{"formula": "additional potassium atom in the amorphous SrTiO₃ matrix", "case": "total charge +1, EF halfway between the band edges, sample mean over cells with the metal at each cell's lowest-energy site", "xc": "DD-PBE0 on r2SCAN geometries", "remark": "not checked against measurements; a learned potential made the glass", "solution energy referenced to the isolated K atom [eV]": -2.45}
{"formula": "N vacancy near the interface of Si₃N₄ on the polar faces of Al₀.₂₅Ga₀.₇₅N", "case": "d = 0.8 Å from interface 2 into Al₀.₂₅Ga₀.₇₅N, (0001̄) N-face of Al₀.₂₅Ga₀.₇₅N abutting Si₃N₄, NN: 3 Ga + 1 Si", "xc": "HSE06", "remark": "one site in one model; one charge is only metastable; this method missed its lab check; includes rebonding", "ET,vert(-2→-1) − EV(Al₀.₂₅Ga₀.₇₅N) [eV]": 3.10, "structural relaxation energy after vertical charging, q = -2 to q = -1 [eV]": 1.14, "ΔQ (-1/-2) [amu^½ Å]": 6.9}
{"formula": "amorphous SiO₂ with 4.1 OH/nm²", "case": "reaction WCl5 → WCl4* + Cl*, slab cell with a surface area of 1.45 nm²", "xc": "r2SCAN+rVV10", "remark": "this method missed its lab check on barriers; one patch of a glass that a learned potential made; the slab has a lower form", "activation energy from the adsorbed state [eV]": 3.01, "ETS − E(separated reactants) [eV]": 1.85}
{"formula": "gas-phase reaction Ru(C2H5)Cp(CO) + cyclo[NHSiH2NHSiH2] → RuH(cyclo[NSiH2NHSiH2])(C2H5)Cp(CO)", "case": "second reactant: a molecular model of a silazane ring of two Si; surface modeled: silicon nitride", "xc": "transition-state theory with Eckart tunneling on PW6B95-D3(BJ)//ωB97X-D3(BJ)", "remark": "not checked against measurements; a structure keeps a stray imaginary mode", "log₁₀ of the second-order rate constant (cm³ molecule⁻¹ s⁻¹) in the infinite-pressure limit at 100 °C": -26.5, "log₁₀ of the second-order rate constant (cm³ molecule⁻¹ s⁻¹) in the infinite-pressure limit at 200 °C": -24.2, "log₁₀ of the second-order rate constant (cm³ molecule⁻¹ s⁻¹) in the infinite-pressure limit at 300 °C": -22.6, "log₁₀ of the second-order rate constant (cm³ molecule⁻¹ s⁻¹) in the infinite-pressure limit at 400 °C": -21.5}
{"formula": "reaction Ru(Me-amd)2(CO)2* → Ru(CH3NC(CH2)NCH3)(Me-amd)(CO)2* + H* on Ru(10-11)", "case": "Me-amd: N,N'-dimethylacetamidinate", "xc": "rev-vdW-DF2", "remark": "this method puts whole depositions too far uphill", "reaction energy for separately adsorbed reactants and products [eV]": -0.53}
{"formula": "bare Co(0001)", "case": "reaction Ru(EtCp)2 → Ru(EtCp)* + EtCp* (Ru(EtCp)2 = bis(ethylcyclopentadienyl)ruthenium) at a full inhibitor layer of 3-hexyne (bound by hexyne → C6H9* + ½ H2; 3.4 per nm²), 1.47 nm² cell, gas at 10 Pa", "xc": "transition-state theory on rev-vdW-DF2//r2SCAN+rVV10", "remark": "not checked against measurements; a surface atom is drawn up, over an unknown barrier; from a constrained structure, not a true saddle; the final products' energy is unknown; with estimated vibrations", "lg(r_net / s⁻¹) per site, competing pathways excluded, T = 150 °C": -65.4, "lg(r_net / s⁻¹) per site, competing pathways excluded, T = 250 °C": -53.1, "lg(r_net / s⁻¹) per site, competing pathways excluded, T = 350 °C": -44.8}
{"formula": "non-crystalline In–Ga–Zn oxide with [In]:[Ga]:[Zn] = 5:1:6", "case": "O atom (neighbours Zn at 1.98 Å (which has 4 O), Zn at 1.99 Å (5 O), Zn at 2.04 Å (4 O), In at 2.20 Å (5 O); 2.46 Å from the defect) at interstitial H (charge 0; as H on metal; nearest metals Zn at 1.7 Å, In at 2.5 Å, Zn at 3.1 Å, In at 3.1 Å and In at 3.3 Å)", "xc": "r²SCAN", "remark": "a learned potential made the glass; the structure isn't a minimum in HSE06; this form is never the stable one in HSE06", "contact hyperfine parameter for O-17 [MHz]": -38.1, "oxygen-17 principal hyperfine parameter A of smallest magnitude [MHz]": -17.4, "intermediate-magnitude principal component of the oxygen-17 hyperfine interaction [MHz]": -17.6, "principal value of A(¹⁷O) with the largest magnitude [MHz]": -79.2}
{"formula": "ZrO₂ with the antipolar Pbca structure", "case": "in-plane lattice fixed to the polar phase's (001) plane at -3% biaxial strain, most stable orientation of this phase", "xc": "r2SCAN+rVV10", "remark": "not checked against measurements", "shortest pseudocubic lattice parameter [Å]": 4.909, "intermediate pseudocubic lattice parameter [Å]": 5.113, "long-axis lattice parameter of the pseudocubic cell [Å]": 5.303}
{"formula": "additional vanadium atom in the amorphous WN matrix", "case": "geometry-optimized from the largest cavities, site average", "xc": "r²SCAN", "remark": "a learned potential made the glass", "Bader effective charge of V at its stable site, positive for electron loss [e]": 1.48, "Bader volume of V at rest [Å3]": 9.0, "local magnetic moment of V in the relaxed position [μ_B]": 0.8, "first-neighbour distance of the V atom at its local energy minimum [Å]": 1.96}
{"formula": "solid Rh(hfac)(C2H4)2", "case": "crystalline molecular solid, Pnma symmetry, primitive-cell Z = 4", "xc": "r2SCAN-D4//rev-vdW-DF2", "remark": "the same calculation in rev-vdW-DF2 missed its lab check on differences between like compounds; melting and decomposition are ignored; this method overstates metal-organics' vapor pressures, on average over tenfold", "log10 of the vapor pressure in Pa at -25 °C": -1.4, "log10 of the vapor pressure in Pa at 25 °C": 1.6, "log10 of the vapor pressure in Pa at 75 °C": 3.8, "temperature for a sublimation pressure of 1 Torr [K]": 309}
{"formula": "isolated Rh atom on unsupported graphene with a 21.8° tilt GB made up of five- and seven-membered rings", "xc": "rev-vdW-DF2 on r2SCAN+rVV10 geometries", "remark": "the same calculation in r2SCAN+rVV10 missed its lab check", "depth of the deepest binding site below the free-atom energy (positive if bound) [eV]": 2.33, "relative energy of the permeation transition state (reference: isolated atom) [eV]": 2.68, "most favourable site energy, adatom on the perfect sheet taken as zero [eV]": -0.56, "transition-state energy for passing through the sheet, relative to an adatom on the pristine sheet [eV]": 4.45}
{"formula": "gaseous AcOtBu", "case": "name: tert-butyl acetate", "xc": "ωB97X-D3(BJ)", "bond distance d(C–H) [Å]": 1.100, "r_min(C–C bond) [Å]": 1.511, "longest C–C bond [Å]": 1.528, "shortest C–O bond [Å]": 1.208, "longest bonded C–O distance [Å]": 1.466}